Computed values

Within HSE06-D3(BJ)//r2SCAN+rVV10, the reaction Cu* + 2 Cl* + 2 Hdmae(g) → Cu vacancy + Cu(dmae)2(g) + 2 HCl(g) (dmae = 2-dimethylaminoethoxide) at a top Cu atom (originally bonded to 4 Cl) on (001) facet of CuCl2 (1.67 nm² surface cell) (remark: r2SCAN+rVV10 missed its lab check on which materials etch; a lower magnetic state may exist; its electronic state is in doubt) is found to have a ΔE_overall per atom removed of 3.81 eV.
Within optB88-vdW//rev-vdW-DF2, the reaction Ti(CH3CH(CH2)CH3)(N(CH3)2)2Cl* → Ti(N(CH3)2)2Cl* + CH3CH(CH2)CH3* on Al-terminated γ-TiAl(110) (remark: the same calculation in rev-vdW-DF2 missed its lab check; the program warned about an electronic state) is found to have an activation energy from the adsorbed reactant of 0.48 eV.
Within scalar-relativistic r2SCAN, the He–Ar pair (neutral atoms, isolated) (unrestricted formalism, lowest electronic state obtained) is found to have an expectation value of the S² operator with the atoms 0.25 Å apart of 0.11, an expectation value of the S² operator with the atoms 0.3 Å apart of 0.00, an expectation value of the S² operator with the atoms 0.35 Å apart of 0.00, an expectation value of the S² operator with the atoms 0.4 Å apart of 0.00, an expectation value of the S² operator with the atoms 0.45 Å apart of 0.00 and an expectation value of the S² operator with the atoms 0.5 Å apart of 0.00.
The etch step (*Si)Si(OH)3 + HCl(g) → *SiH + SiCl(OH)3(g) (HCl breaking the last Si-Si back bond) on Si(111):H (1 H per top Si) (1.15 nm² surface cell) was studied in transition-state theory on HSE06-D3(BJ)//r2SCAN+rVV10 with a CCSD(T) cluster correction (remark: r2SCAN+rVV10 missed its lab check on barriers), where its log10 reaction rate (s⁻¹ per free site, from gas, 1 Torr, 25 °C) equals -19.1, its log10 reaction rate (s⁻¹ per free site, from gas, 1 Torr, 250 °C) equals -10.2, its log10 reaction rate (s⁻¹ per free site, from gas, 1 Torr, 600 °C) equals -5.4, its log₁₀ of the surface reaction rate constant k (s⁻¹) from the adsorbed state at 25 °C equals -14.4, its log₁₀ of the surface reaction rate constant k (s⁻¹) from the adsorbed state at 250 °C equals -3.4 and its log₁₀ of the surface reaction rate constant k (s⁻¹) from the adsorbed state at 600 °C equals 2.4.
The reaction Cl* + BuSH → SBu* + HCl (BuSH = butanethiol) on chlorine-functionalized SiO2(101) in the α-cristobalite phase with 4.9 Cl per nm² (1.63 nm² supercell) was studied in ωB97M-V//r2SCAN+rVV10 (remark: not checked against measurements), where its reaction energy from the separated reactants to the adsorbed products equals -0.06 eV, its reaction energy to the fully separated products, referenced to the separated reactants equals 0.21 eV and its desorption energy of the gaseous by-product equals 0.27 eV.
the elementary step cyclo[C(CHCH)CCHCHCH]* + O* -> cyclo[C(CCH)CCHCHCH]* + OH* on the Ir(211) surface was studied in optB88-vdW//rev-vdW-DF2 (remark: not checked against measurements), where its ΔEr (each adsorbed species calculated separately) equals 0.01 eV.
Within HSE06 on r2SCAN geometries, a Zn atom (neighbours O at 1.96, 1.97, 2.15 and 2.44 Å; H at 1.68 Å; nearest metal Zn at 2.50 Å; 1.68 Å from the defect) at interstitial H (charge -1; as H on metal; nearest metals Zn at 1.7 Å, Zn at 1.8 Å, Zn at 2.9 Å, In at 3.0 Å and Ga at 3.6 Å) in a-InGaZnO4 at a low density of 5.24 g/cm³ (remark: such values missed their lab check; a learned potential made the glass; usually not the lowest form at this charge; includes a lasting rearrangement of the glass) is found to have a ⁶⁷Zn C_Q of -20.4 MHz and an asymmetry parameter of the nuclear quadrupole interaction of 0.84.
Within r2SCAN on r2SCAN+rVV10 geometries, a substrate-free HfO2 film with a thickness of 5 cation layers, cut parallel to the (111) plane of the polar Pca21 crystal (polar axis: c, adsorbed HF: 4 per face, cell area: 45 Å²) (remark: not checked against measurements) is found to have a bulk energy of the parent phase with respect to monoclinic P21/c bulk of 61.7 meV per cation.
The ligand transfer F* + AlCl(CH3)2 → CH3* + AlFCl(CH3), which hands CH3 to a top Al atom (originally bonded to 6 F) on alpha-AlF3 (01-12), 6-fold coordinated site (1.92 nm² surface cell) was studied in transition-state theory on HSE06-D3(BJ)//r2SCAN+rVV10 (remark: r2SCAN+rVV10 missed its lab check on barriers; a higher saddle may lie on the way; a lower path may exist; the barrier may be largely the molecule's release from another site; the products lie above the transition state; the saddle may be that of another motion), where its log10 k (k in s⁻¹) at 150 °C, starting from the adsorbed state equals -5.5, its log10 k (k in s⁻¹) at 250 °C, starting from the adsorbed state equals -2.1 and its log10 k (k in s⁻¹) at 350 °C, starting from the adsorbed state equals 0.2.
Within PBE0-D3(BJ) on r2SCAN+rVV10 geometries, the reaction Al-N + H2 → Al-H + H-N of one molecule with one Al-N bond in amorphous AlN (at one 1.9 Å bond picked as typical, with the attacked Al bonded to 4 N, and the leaving N to 4 Al at angles of 112°, 116° and 121° to the bond) (remark: the same calculation in r2SCAN+rVV10 missed its lab check on reaction energies; a learned potential made the glass; other bonds change too; the search is unsure in glasses with a metal; the attacked bond doesn't fully break) is found to have a product-state energy with the free molecule plus empty glass as the zero of energy (negative = more stable) of 0.45 eV.
the reaction CH2OH* → HCHO* + H* on Al/Ir-terminated IrAl(110) was studied in RPBE//rev-vdW-DF2 (remark: not checked against measurements), where its ΔEr (each adsorbed species calculated separately) equals -0.20 eV.
Within rev-vdW-DF2, the reaction Ru(C6H6)* → Ru(cyclo[CCHCHCHCHCH])* + H* on Ru(10-11) is found to have a d(C–H) at the transition state for the bond being cleaved of 1.58 Å, a TS imaginary mode frequency with a frozen slab (absolute value) of 972 cm^-1, a total net Bader charge of the adsorbed species in the TS geometry of -0.43 e and a ZPE(TS) − ZPE(reactant state) of -0.14 eV.
the gas-phase dissociative electron attachment e⁻ + iPrCpH → C7H9 (SMILES C[CH]C1=CC=CC1) + CH3⁻ (parent molecule: 1-isopropylcyclopentadiene) was studied in PBE0-D3(BJ)//ωB97X-D3(BJ) (remark: not checked against measurements), where its 0 K thermochemical limit for the reaction equals 2.76 eV.
Within r²SCAN, substitutional Cl on the O site in MgO (net charge +1 e) is found to have a Cl self-force constant (same in all directions) of 15.2 eV/Å².
Within optB88-vdW//r2SCAN+rVV10, the reaction Mo(MeCp)(CO)2(NO) → Mo(MeCp)(CO)(NO)* + CO (Mo(MeCp)(CO)2(NO) = dicarbonyl(methylcyclopentadienyl)(nitrosyl)molybdenum) at a full inhibitor layer of aniline (bound by aniline + OH* → C6H6N* + H2O; 4.5 per nm²) on a-Al2O3 with a surface OH coverage of 7.2 per nm² (1.11 nm² supercell) (remark: not checked against measurements; a structure isn't fully relaxed; a surface atom is drawn up, over an unknown barrier; from a constrained structure, not a true saddle; one patch of a glass that a learned potential made; the slab has a lower form) is found to have an ETS − E(separated reactants) of 5.58 eV, a reaction barrier from the adsorbed state of 6.34 eV and a transition-state energy difference between the inhibited and uninhibited surfaces (inhibited − uninhibited, each at its best site) of 5.54 eV.
Within r2SCAN-D4/SMD//B3LYP-D4 with no outer waters, NH2OH binding to [Y(H2O)8]³⁺ in water (giving [Y(NH2OH)(H2O)7]³⁺ + H2O) (ligand, in any protonation state: hydroxylamine) (remark: the same calculation in ωB97M-V/SMD missed its lab check; the method's mean absolute error on like measurements is 8.8 log units) is found to have a log10 of the stability constant at 25 °C of 1.2.
the gas-phase dissociation GaH2(NEtMe)⁺ → GaH(NEtMe)⁺ + H was studied in ωB97M-V//ωB97X-D3(BJ) (remark: not checked against measurements), where its E_diss at 0 K equals 1.96 eV.
Within optB88-vdW//rev-vdW-DF2, dissociation of adsorbed SiH2I2 into SiH2I* and I* on Si-terminated t-MoSi2(112) (tetragonal) (remark: the same calculation in rev-vdW-DF2 missed its lab check) is found to have an activation energy from the adsorbed reactant of 0.23 eV and an ETS relative to the gas-phase reactant of -0.48 eV.
Within HISS + transition-state theory with a kT/h prefactor, a trivalent silicon defect bonded to three Si atoms near the interface of HfO2/SiO2 on Si(001) (0.4 Å into the Si from interface 1, the upper (001) face of Si against SiO2, total charge 0, reaction: Si-H → bare Si + H in a nearby bond) (remark: one path at one site in one model; the same calculation in HSE06 missed its lab check) is found to have a log10 of the forward rate constant (s⁻¹) from the ZPE-corrected barrier at 125 °C of -21.8 and a log10 of the forward rate constant (s⁻¹) from the ZPE-corrected barrier at 400 °C of -7.4.
Substitutional Ir on the Si site in β-SiC was studied in HSE, where its emission FWHM at 300 K for hole capture in charge state 0 equals 0.39 eV.
Within harmonic transition-state theory on optB88-vdW//rev-vdW-DF2, the reaction Ta(NH)Cl4* → TaNCl4* + H* on N-terminated ε-TaN(10-11) (remark: the same calculation in rev-vdW-DF2 missed its lab check on barriers; the barrier may be far too high, as the path may not begin at the reactant's lowest pose) is found to have a log10 kb (s⁻¹ per site, unit coverages) at 300 °C of -3.7.
Within r2SCAN+rVV10, As on Se's site in cristobalite-like GeSe2 (I-42d) is found to have a number of unpaired electrons in the +1 charge state of 0.0, a number of unpaired electrons in the 0 charge state of 1, a number of unpaired electrons in the -1 charge state of 0.0 and an As local moment for q = 0 (PAW sphere) of 0.37 Bohr magnetons.
Within transition-state theory on ωB97M(2)//PBE0-D3(BJ), the gas-phase reaction Cu(NEt2) → Cu(NHEt) + C2H4 (remark: not checked against measurements; the program warned about an electronic state) is found to have a log10 of the HPL rate constant k∞ in s⁻¹ at 200 °C of -12.7, a log10 of the HPL rate constant k∞ in s⁻¹ at 300 °C of -8.1 and a log10 of the HPL rate constant k∞ in s⁻¹ at 400 °C of -4.9.
Within ωB97X-D3(BJ), gaseous Mg(OH)(OtBu)⁻ (doublet, anion of: (tert-butoxo)(hydroxo)magnesium) is found to have a r(Mg-O) (center to ligand) of 1.885 Å and an angle subtended at Mg by two O atoms of 119 °.
Within r2SCAN on HSE06 geometries, substitutional C on the O site in monoclinic Ga2O3 (charge state +1, total spin 1/2, O site with CN = 3 (avg. O–Ga 1.87 Å), point group ≈ Cs) (remark: this charge is never the stable one) is found to have a total net spin on carbon atoms of 0.60 electrons, a total net spin on gallium atoms of 0.11 electrons and a total net spin on oxygen atoms of 0.29 electrons.
interstitial O in amorphous In-Ga oxide (In:Ga = 3:1) (at a site where it rests at charge 0 as a peroxide ion, with O bonded to In at 2.12 Å, In at 2.24 Å, and O bonded to In at 2.20 Å, In at 2.28 Å) was studied in r²SCAN (remark: a learned potential made the glass; not checked against measurements, and a related check on crystals missed; the RPA puts such levels lower in energy; one site in one model), where its (0/2−) charge transition level below the CBM equals 0.38 eV.
A Ga atom (bonded to 5 O; 3.05 Å from the defect) at interstitial H (charge -1; as a hydroxyl; nearest metals Ga at 2.5 Å, In at 2.6 Å, Ga at 2.7 Å, Ga at 3.0 Å and Ga at 3.1 Å) in a-In-Ga-O (cation ratio In:Ga = 1:5) was studied in r²SCAN (remark: such values missed their lab check; a learned potential made the glass; metals trap two of the electrons, and in HSE06 such forms are almost never as stable as charge +1), where its nuclear quadrupole coupling constant C_Q of ⁷¹Ga equals 17.3 MHz and its asymmetry parameter of the nuclear quadrupole interaction equals 0.55.
the aqueous cleavage of the Ge-O bond of GeF3-OSiH3 (a cluster model of SiGe's oxide) by water (3 further explicit waters, in pure water, associative path) was studied in ωB97M-V/SMD//B3LYP-D4 (remark: this method missed its lab check; no saddle was found, so a constrained structure stands in for it), where its G(TS1) − G(separated reactants) for Ge–O formation at 25 °C equals 25.0 kJ mol⁻¹.
monoclinic (P21/c) ZrO2 with Y on 3.12% and Sc on 3.12% of cation sites and compensating vacancies on 1.56% of O sites (zero stress, one Zr30YScO63 special quasirandom structure (SQS)) was studied in r2SCAN+rVV10 (remark: not checked against measurements), where its mean optical dielectric constant equals 4.82.
one Mo adatom on Mo(110) with substitutional Co at x = 0.25 in the first atomic layer was studied in transition-state theory on r2SCAN+rVV10 with PBEsol's prefactor (remark: not checked against measurements; the added element's arrangement is assumed), where its hopping rate per path in the easiest direction at 25 °C equals 0.12 s⁻¹, its hopping rate per path in the easiest direction at 100 °C equals 60 s⁻¹, its hopping rate per path in the easiest direction at 250 °C equals 70000 s⁻¹ and its hopping rate per path in the easiest direction at 400 °C equals 3.5e+06 s⁻¹.
the gas-phase dissociation GeMe3(OAc)⁻ (in loosely held pieces) → GeMe3 + OAc⁻ was studied in ωB97M-V//ωB97X-D3(BJ) (remark: not checked against measurements; the ion is at best metastable), where its E_diss at 0 K equals 0.54 eV.
Within r2SCAN + harmonic transition-state theory, H_i diffusion in RuO2 (P42/mnm) (without tunneling correction, parallel to [001] (fastest direction), H2 pressure of 1 bar, dilute-solution approximation, ignoring compound precipitation) (remark: not checked against measurements; run without spin, though r2SCAN would give the crystal moments) is found to have a log₁₀ of the permeability Φ (atoms m⁻¹ s⁻¹) at 400 °C of 14.6 and a log₁₀ of the permeability Φ (atoms m⁻¹ s⁻¹) at 800 °C of 16.5.